We ran r2SCAN+rVV10 on perovskite SrTiO3:Sn (7 Sn_Ti per 8 f.u.) (one quasi-random cell, stress-free, space group P-1) (remark: not checked against measurements) and found that its maximum displacement d_max of O from its ideal site is 0.44 Å.
When octafluorocyclobutane adsorbed on amorphous InGaZnO4 with 6.9 OH per nm² (coverage 0.86 per nm², intact) is calculated with r2SCAN+rVV10 (remark: not checked against measurements; one small patch, and a learned potential made the glass; the surface is metastable, as it has a lower form), the electronic adsorption energy ΔE_ads, exothermic negative is -0.58 eV.